Calculated properties

NbNi (space group P4/mmm, tetragonal), (110) facet, thickness t = 7.6 Å by HSE06 → work function Φ 4.1 eV
Rh4CuAl5 (space group P4/mmm, tetragonal), (110) facet, thickness t = 8.4 Å by HISS → work function Φ 4.7 eV
Ta4Rh5In (space group P4/mmm, tetragonal), (110) facet, thickness t = 6.1 Å by WC → work function Φ 4.3 eV
Cu2Sn3, (0001) surface slab, thickness ≈ 8 Å by r2SCAN → work function Φ 4.1 eV
Ge4SSe2Te, Br_Se defect (site 1 of 2) in a sheet, 1-in-8 replacement by HSE06 → work function Φ 4.3 eV
La2Pd6Al (space group R-3m, rhombohedral), (10-11) facet, thickness t = 9.6 Å by PBEsol → work function Φ 3.9 eV
Ta2Pd4Au3 (space group C2/m, monoclinic), (001) facet, thickness t = 16.3 Å by MS1 → work function Φ 4.9 eV
YPdNiIn (space group F-43m, cubic), (110) facet, thickness t = 7.0 Å by r2SCAN → work function Φ 3.7 eV
Nb2MoSe6 (space group C2/m, monoclinic), 2D form, number of layers: 1 by v2-sregTM → work function Φ 5.4 eV
NbMoO4 (space group I-4m2), (100) surface, 7.9 Å film by HSE06 → work function Φ 3.8 eV
Ca3Mg3In2Ga, (10-10) surface slab, around 14 Å in thickness, indices relative to the ordered structure's axes, outermost Ca exchanged for Ba by r2SCAN → work function Φ 2.5 eV
Ti2Mo3Si4 (space group P21/c), (100) surface, 12.3 Å film by HSE12s+SOC → work function Φ 4.7 eV